Simulation summary

vdW-DF3-opt2 gives rhombohedral Ga8NAs4Sb3 (#160) (remark: doubtful: it includes the strain energy of another functional's geometry) an E_f of -0.10 eV per atom.